DFT results

| formula | symmetry | system | functional | remark | substitution energy [eV] |
|---|---|---|---|---|---|
| NiAs-type SnCu | P63/mmc | Pd substituting for Sn, 1 in 16 | r2SCAN | - | 0.4 |
| BiBaBS4 | P-1, No. 2 | In-on-B substitution (In_B), 1 out of 6 | LDA | doubtful: it includes the strain energy of another functional's geometry | 1.0 |
| 2H-WTe2 | P63/mmc, No. 194 | Cl-on-Te substitution (Cl_Te), 1 out of 16 | rSCAN | doubtful: it includes the strain energy of another functional's geometry | 0.0 |
| Al2YLa | P4/mmm, No. 123 | Cd-on-Al substitution (Cd_Al), 1 out of 16 | r²SCAN+SOC | - | 0.0 |
| La2Sn2O7 | Fd-3m | Sc substituting for Sn, 1 in 8 | HSE06 | doubtful: it includes the strain energy of another functional's geometry | -2.0 |
| Cr2Y2C3 | C2/m, No. 12 | N-on-C substitution (N_C) (3-fold site), 1 out of 12 | PBEsol | - | -1.7 |
| In2ZnSSe3 | P1, No. 1 | Br-on-Se substitution (Br_Se) (site 2 of 3), 1 out of 15 | r2SCAN | - | 0.9 |
| MgZnSiO4 | Pmc21 | Cu substituting for Mg, 1 in 4 | PET-OMat-S (machine-learned potential) | - | 4.8 |
| GaZn2CuTe4 | I-42m, No. 121 | As-on-Te substitution (As_Te), 1 out of 20 | r²SCAN+D4 | doubtful | 0.8 |
| L12 Ru3Nb | - | Zn-on-Nb substitution (Zn_Nb), 1 out of 8 | BLYP | doubtful: it includes the strain energy of another functional's geometry | 1.6 |
| In3NP2 | Cm, No. 8 | As-on-N substitution (As_N) (site 2 of 2), 1 out of 6 | MACE-MPA-0 (machine-learned potential) | - | -0.9 |
| Ta4NbC4 | I4/m | N substituting for C, 1 in 16 | r2SCAN | - | -0.7 |
| NiTaSi | R-3m, No. 166 | Ge-on-Si substitution (Ge_Si), 1 out of 8 | rev-vdW-DF2 | doubtful: it includes the strain energy of another functional's geometry | 0.5 |
| AgScBaS2Se | Cmcm, No. 63 | Cd-on-Ag substitution (Cd_Ag), 1 out of 6 | PBEsol | doubtful | 0.4 |
| AuRh2La5 | Fmmm, No. 69 | Ru-on-Rh substitution (Ru_Rh), 1 out of 8 | r2SCAN | - | 0.8 |
| Zr4Ti3N7 | P-1 | Bi substituting for Ti (site 2 of 2), 1 in 6 | HSE06 | - | 8.3 |
| CrAu12In3 | P4/mmm | Ag substituting for In (site 1 of 2), 1 in 6 | SOGGA | doubtful: it includes the strain energy of another functional's geometry | 0.2 |
| β-AuTi3 | Pm-3n, No. 223 | Hf-on-Au substitution (Hf_Au), 1 out of 8 | HSE06 | - | 3.0 |
| Ge5Si7 | P2, No. 3 | Ga-on-Ge substitution (Ga_Ge) (site 1 of 3), 1 out of 10 | HSE06 | doubtful: it includes the strain energy of another functional's geometry | 0.7 |
| stannite Cu2CdSiTe4 | I-42m | Ge substituting for Cd, 1 in 4 | PBEsol | - | 1.4 |
| Sr2Ca2SbBiO | I4mm | As substituting for Bi, 1 in 5 | r2SCAN | - | -0.6 |
| ordered Sc2AsSe0.5S0.5 | P2/m, No. 10 | Cl-on-S substitution (Cl_S), 1 out of 4 | r²SCAN+SOC | doubtful: it includes the strain energy of another functional's geometry | 1.3 |
| Ag3Au | I4/mmm, No. 139 | In-on-Au substitution (In_Au), 1 out of 8 | PBEsol | doubtful | -0.2 |
| stannite ZnCu2GeSe4 | - | Sb-on-Ge substitution (Sb_Ge), 1 out of 4 | r²SCAN+SOC | - | 1.0 |